DFT results

With r2SCAN+rVV10, we obtain for an O atom (bonded to C, and to Hf of the surface; accepting an H bond from N) of intact adsorbed HCOOH on aminated monoclinic HfO2(001), with 3.8 bridging NH2 and 3.8 bridging OH per nm² (coverage 0.95 per nm²) (remark: the surface is metastable, as it has a lower form; at best metastable, as a reacted form is lower) a bond distance R(O–C) of 1.22 angstrom, a bond length between adsorbate O and surface Hf of 2.38 angstrom, a r(H···A) as hydrogen-bond acceptor from N–H of 2.21 angstrom and a height z (z = 0 at the top heavy atom of the adsorbate-free surface) of 0.9 angstrom.
Calculations on the dissociation of adsorbed AlH(CH3)2 into adsorbed Al(CH3)2 and H on the Cl-covered, Al-terminated Al3Ti(110) surface (10.0 Cl nm⁻²) (periodic surface cell of 1.4 square nanometres) with r2SCAN+rVV10//rev-vdW-DF2 (remark: the same calculation in rev-vdW-DF2 missed its lab check on clean surfaces' barriers; the surface itself rearranges; the layer rearranges into a lower form than its reference; an adsorbed state may be short-lived; the layer has a lower arrangement that the search missed; the barrier may be far too high, as the path may not begin at the reactant's lowest pose; the saddle has no imaginary mode on a rigid slab; may include a further rebuilding of the surface) yield a reverse activation energy relative to the separately adsorbed products of 1.18 eV.
With PW6B95-D3(BJ)//ωB97X-D3(BJ), we obtain for the product complex (PC) for the ligand exchange TaF5(g) + In(CH3)3(g) → Ta(CH3)F4(g) + In(CH3)2F(g) (total electron spin 0) (remark: not checked against measurements) a relative enthalpy ΔH at 298 K (isolated reactants taken as zero) of -108.8 kJ mol⁻¹.
With ωB97M-V/C-PCM//B3LYP-D4, we obtain for the H3PO4-induced splitting of the Si–N bond in a water-solvated silicon nitride cluster (Si(OH)3-NHSi(OH)3) (with 3 extra explicit water molecules and 1 M etchant, via an associative route) (remark: this method missed its lab check; ωB97M-V's Si-N barriers are far below those from measured etch rates) a per-bond log10 TST rate (rate in s⁻¹) for 1 M etchant at T = 25 °C of 7.1.
With r2SCAN+rVV10//rev-vdW-DF2, we obtain for the reaction Ru(EtCp)(dmpd)* → Ru(dmpd)* + (EtCp)* on Ru(10-15) precovered with 1.2 dmpd per nm² (1.69 nm² cell, dmpd: 2,4-dimethylpentadienyl) (remark: the same calculation in rev-vdW-DF2 missed its lab check on clean surfaces' barriers; the barrier may be far too high, as the path may not begin at the reactant's lowest pose; the clean surface's value is doubtful; it binds differently on the clean surface) an ETS(covered) − ETS(clean), both relative to the gas phase of 2.69 eV.
With PBEsol on r2SCAN geometries, we obtain for vacancy-mediated Fe diffusion in trigonal Ta2C (#164) (occupying the Ta lattice site, associated with a missing Ta atom) a local magnetic moment on Fe in the transition state of 1.25 μB.
Calculations on a substitutional Ru impurity at the Si site in 4H-SiC (#186) (4H, hex. Si site, net charge +1, 1 unpaired spin, excl. free-carrier scattering, orientation avg.) with PBEsol (partly with r2SCAN force constants) + T-matrix and Boltzmann transport (remark: the same calculation in r2SCAN missed its lab check on dopants that give free carriers; the defect's scattering is probably a little low; leaves out scattering by the defect's spin or reorientation; rough, as its electronic state depends on the k-points; the force constants are rough; sensitive to a small gap between the defect's levels) yield a κ_lat(300 K) at a defect concentration of 1×10¹⁷ cm⁻³ of 420 W/(m K), a lattice thermal conductivity κL (300 K, 1e18 defects/cm³) of 385 W/(m K), a lattice heat conductivity for 1 × 10¹⁹ defects per cubic centimeter at 300 K of 290 W/(m K) and a κL at 300 K with 1 × 10²⁰ defects/cm³ of 154 W/(m K).
Calculations on a pair made of a vacancy on the O sublattice and a substitutional W impurity at the Hf site in ordered Hf0.5Zr0.5O2 (#7) (polar orthorhombic phase, Hf and Zr in alternate (001) planes, charge 0, spin 1, on the O site with 2 Hf and 2 Zr at a mean 2.19 Å, about C1 symmetry, nucleus: O with 1 W at 2.07 Å, 1 Hf at 2.12 Å and 1 Zr at 2.12 Å, 2.07 Å from the atom with the most spin) with HSE06 hybrid DFT yield a Fermi contact hyperfine coupling a_iso of ¹⁷O of 1.94 MHz, a uniaxial hyperfine constant b of the oxygen-17 nucleus (A∥ = a + 2b) of 2.20 MHz, a ¹⁷O quadrupolar coupling constant CQ of 2.60 MHz, a quadrupolar asymmetry parameter ηQ of 0.84, an integrated spin magnetization in the atom's Voronoi volume of 0.074 electrons and a spin-up minus spin-down s occupation in the atom's PAW sphere of -0.001 electrons.